| Formula | Symmetry | Functional | Heat of formation [eV atom⁻¹] |
|---|---|---|---|
| monoclinic MnSiTe3 | C2/m | r2SCAN | -0.30 |
| orthorhombic SrCu2Si | Pmmn | r2SCAN | -0.31 |
| monoclinic Cs2Cu2SnO4 | C2/c | r2SCAN | -1.29 |
| hexagonal Ca5V3O13 | P-6 | r2SCAN+U | -2.98 |
| rhombohedral Li4BaSb2 | R-3m | r2SCAN+rVV10 | -0.92 |
| Sr3B2N4 | Fd-3m | r2SCAN | -1.27 |
| ReNiSiP | Pmn21 | r2SCAN | -0.46 |
| orthorhombic BaPb2Hf2S7 | Cmc21 | r2SCANh | -1.56 |